Calculated properties

O/Pt/Pt/Os(0001) at +4% strain by r2SCAN (VASP, free layers: 2, k points: 12, layers: 4, spin orbit: False) -> O adsorption energy at 1/4 ML coverage -1.22 eV, oxygen adsorption energy for the coverage step from 1/4 to 1/2 ML -0.83 eV, ΔWF at 1/4 ML coverage 0.16 eV, O–surface stretching frequency at 1/4 ML 444 cm⁻¹